Calculated properties

1. cubic C (Fd-3m, No. 227), Be substitutional paired with a S substitutional (Be$_\text{C}$–S$_\text{C}$), charge -1, spin 1/2, about Cs symmetry, nucleus: C with 3 C at 1.51 to 1.55 Å and 1 S at 1.70 Å, 1.7 Å from the atom with the most spin, mean of 2 alike: r²SCAN on HSE06 geometries (remark: in a test radical the isotropic part was over 25% off the all-electron value) isotropic ¹³C hyperfine coupling a 62.9 MHz, axial ¹³C hyperfine coupling b (A∥ = a + 2b) 3.53 MHz
2. 4H-SiC (P6$_{3}$mc, No. 186), substitutional Pt impurity at the Si site (Pt$_\text{Si}$), 4H polytype, charge -1, spin 3/2, on the hexagonal site of Si, about C3v symmetry, nucleus: C with 3 Si at 1.84 Å and 1 Pt at 2.07 Å, 2.07 Å from the atom with the most spin, mean of 3 alike: r²SCAN on HSE06 geometries (remark: in a test radical the isotropic part was over 25% off the all-electron value) isotropic ¹³C hyperfine coupling a 13.9 MHz, axial ¹³C hyperfine coupling b (A∥ = a + 2b) 6.74 MHz
3. α-Al$_{2}$O$_{3}$ (R-3c, No. 167), substitutional C impurity at the Al site paired with a substitutional C impurity at the Al site (C$_\text{Al}$–C$_\text{Al}$), charge +3, spin 1/2, about C1 symmetry, nucleus: C with 3 O at 1.27 to 1.31 Å, part of the defect, 4.17 Å from the atom with the most spin: PBEsol on HSE06 geometries isotropic ¹³C hyperfine coupling a -0.05 MHz, axial ¹³C hyperfine coupling b (A∥ = a + 2b) 0.18 MHz, net spin on the atom (in its Voronoi cell) 0.000 electrons